Calculated properties

According to r²SCAN, a V_Zn⁰ center (site 2 of 5) in MgZn₅O₆ in #6 (24-atom supercell) has a theoretical largest energy gap near the Fermi level of 1.556 eV and a theoretical energy separation between the highest filled and lowest empty states of 0.000 eV.

According to r²SCAN, BaCuSnSb in P21/m has a cell parameter a of 4.807 Å, a lattice constant b of 4.863 Å and a lattice constant c of 9.729 Å.

At the r²SCAN level, a Ce_Gd center in A-type gadolinium(III) oxide (1-in-12 replacement) (remark: doubtful: it includes the strain energy of another functional's geometry) shows a substitution energy of 0.21 eV.

At the r²SCAN level, a Fe_Mo center in Mo₄MnB₂Si in #69 (1-in-16 replacement) (remark: not the ground state) shows a density of states within about 0.4 eV of the Fermi energy of 0.528 states/eV per atom, a spin polarisation near the Fermi level of 17.11 %, a total spin moment per cell of 13.46 μ_B and a maximum site-projected spin moment of 2.769 μ_B.